DFT results

Calculations on Cs4RbAu2H in C2/m with r2SCAN yield an Au 5d partial density of states at the Fermi level per eV per Au atom of 0.007 and a H 1s partial density of states at the Fermi level per eV per H atom of 0.072.
With r2SCAN, we obtain for Lu5Zr3Ni16As12 in P-62m a Lu 5d partial density of states at the Fermi level per eV per Lu atom of 0.32, a Lu 4f partial density of states at the Fermi level per eV per Lu atom of 0.002, a Zr 4d partial density of states at the Fermi level per eV per Zr atom of 0.68, a Ni 3d partial density of states at the Fermi level per eV per Ni atom of 0.63, an As 4s partial density of states at the Fermi level per eV per As atom of 0.014 and an As 4p partial density of states at the Fermi level per eV per As atom of 0.26.